DFT results

a regular Si-Si bond near the interface of SiO2 on Si(001) (0.2 Å into the amorphous SiO2 from interface 2, at a site bonded to 1 O + 3 Si) was studied in HISS (remark: one site in one model; shallow levels aren't counted), where its thermodynamically stable charge state across the entire band gap of Si equals 0.00 e.